{"formula": "orthorhombic Sr2MgAs2", "sg": "Cmc21", "xc": "r²SCAN+rVV10", "volume per atom [Å3/atom]": 28}
{"formula": "tetragonal LiCa2BC2", "sg": "P4/mbm", "xc": "DFT-r2SCAN", "largest atomic magnetic moment [μ_B]": 0.08, "magnetization [T]": 0.01, "magnitude of the spin polarisation P at the Fermi energy [%]": 82, "energy of the lowest non-ferromagnetic order relative to the ferromagnetic state [meV per magnetic atom]": 21}
{"formula": "C15 ScAl2", "sg": "Fd-3m", "xc": "DFT-PBEsol", "ρ_calc [g/cm3]": 3.08, "DOS at the Fermi level [per eV per atom]": 0.63, "expt.": "density = 3.017 g/cm³ (X-ray density)"}
{"formula": "orthorhombic RbP2N3F2", "sg": "Fdd2", "case": "temperature: 300", "xc": "Boltzmann equation in PET-OMAD, on a structure that the potential relaxed and DFT didn't", "directionally averaged lattice contribution to the thermal conductivity at 300 K (MLFF + BTE) [W/mK]": 2.02, "lattice thermal conductivity along the most conductive direction at 300 K from the Boltzmann transport equation with a machine-learned potential [W/mK]": 2.47, "lowest principal lattice thermal conductivity (LTC) at 300 K from a phonon BTE calculation with a machine learning potential (MLP) [W/mK]": 1.46, "lattice thermal conductivity anisotropy ratio κ_max/κ_min at 300 K (BTE, machine-learned potential)": 1.69, "direction-averaged LTC in the isotopically pure limit at 300 K (MLP-based phonon BTE) [W/mK]": 2.02, "mean frequency-normalised phonon linewidth at 300 K from MLIP-based Boltzmann transport [%]": 2.4}
{"formula": "tetragonal LiCu3Be2", "sg": "P4/mmm", "xc": "isotropic Eliashberg theory in PBEsol", "isotropic Eliashberg Tc [K]": 0.0}
{"formula": "monoclinic Ca4IrN3", "sg": "P21/m", "xc": "DFT-PBEsol", "net magnetization [μB/atom]": 0.0}
{"formula": "hexagonal Th5Ge3", "sg": "P63/mcm", "xc": "r²SCAN, from the Fermi surface", "average plasma frequency [eV]": 2.88}
{"formula": "orthorhombic LuAlC", "sg": "Cmcm", "xc": "phonons alone in PBEsol, at 300 K", "300 K mean free path of conduction electrons [nm]": 24.1}